We ran r²SCAN on a (10-10)-oriented slab of Nb4V2C3 (film thickness ca. 9 Å, Miller–Bravais indices {11-20} in the hexagonal parent, Hf substitution at the outermost Nb positions) and found that its DOS within ~0.2 eV of E_F is 0.624 states/eV per atom.

When Hf substituting for Ti in Ti2CoPd (P4/mmm) (1 in 16) is calculated with GGA-PBEsol (remark: doubtful), the total magnetization of the cell is 1.878 μB.

We ran SevenNet-0 (machine-learned potential) on substitutional scandium on the yttrium site in YPtP (No. 187) (1/12 substitution) and found that its ΔE_sub is 0.38 eV.

We ran GGA-PBEsol on substitutional tin on the silver site in L1₂-ordered Pt3Ag (1/8 substitution) and found that its DOS within ~0.4 eV of E_F is 0.845 states/eV per atom.